First-principles data

* Sn_Se in free-standing monolayer 1T-SnSe2: rev-vdW-DF2 (remark: depends on the cell's size; not checked against measurements) formation energy when neutral (from α-Sn and solid Se) 0.55 eV, formation energy when neutral (Sn-rich) 0.15 eV, formation energy when neutral (Se-rich) 1.36 eV
* W_Se defect in freestanding single-layer 2H-WSe2 at −2% biaxial strain: HSE06 (remark: the same atoms are lower as another defect; not checked against measurements) formation energy when neutral (from bcc W and solid Se) 6.25 eV, formation energy when neutral (W-rich) 5.30 eV, formation energy when neutral (Se-rich) 8.16 eV
* Se vacancy in freestanding monolayer 1T-ZrSe2: rev-vdW-DF2 (remark: depends on the cell's size; not checked against measurements) formation energy when neutral (from solid Se) 2.20 eV, formation energy when neutral (Zr-rich) 0.25 eV, formation energy when neutral (Se-rich) 2.20 eV
* substitutional P at one S site next to a vacant S site in the same S plane of freestanding single-layer 2H-WS2: rev-vdW-DF2 (remark: a lower bound, as the guest's own compounds aren't counted; not checked against measurements) formation energy when neutral (W-rich, with P from black P) 2.41 eV, formation energy when neutral (S-rich, with P from black P) 4.90 eV
* Ru_Hf in free-standing monolayer 1T-HfS2: r2SCAN+rVV10 (remark: a lower bound, as the guest's own compounds aren't counted; not checked against measurements) formation energy when neutral (Hf-rich, with Ru from hcp Ru) 5.27 eV, formation energy when neutral (S-rich, with Ru from hcp Ru) 0.07 eV
* Hf on Mo's site beside an adatom of H in free-standing monolayer 2H-MoS2: rev-vdW-DF2 (remark: the same atoms are lower as another defect; a lower bound, as the guest's own compounds aren't counted; not checked against measurements) formation energy when neutral (Mo-rich, with Hf from hcp Hf and H from H2 gas) 0.10 eV, formation energy when neutral (S-rich, with Hf from hcp Hf and H from H2 gas) -2.57 eV
* O adatom defect in free-standing monolayer h-BN: r2SCAN+rVV10 (remark: not checked against measurements) formation energy when neutral (from O2 gas) 1.25 eV
* single Sn atom adsorbed on a suspended 2H-MoSe2 monolayer: r2SCAN+rVV10 (remark: not checked against measurements) formation energy when neutral (from α-Sn) 2.34 eV
* Cr on Mo's site in free-standing monolayer 2H-MoTe2: r2SCAN+rVV10 (remark: not checked against measurements) formation energy when neutral (from bcc Cr and bcc Mo) 0.68 eV
* O_S point defect in unsupported puckered 2D SnS: rev-vdW-DF2 (remark: depends on the cell's size; not checked against measurements) formation energy when neutral (from O2 gas and α-S) -1.33 eV
* Ni adsorbed on a freestanding phosphorene monolayer: HSE06 (remark: a hybrid suits the metal reservoir poorly; not checked against measurements) formation energy when neutral (from fcc Ni) 0.68 eV
* Si_Se in free-standing monolayer InSe: r2SCAN+rVV10 (remark: a lower bound, as the guest's own compounds aren't counted; not checked against measurements) formation energy when neutral (In-rich, with Si from diamond-structure Si) 2.10 eV, formation energy when neutral (Se-rich, with Si from diamond-structure Si) 3.30 eV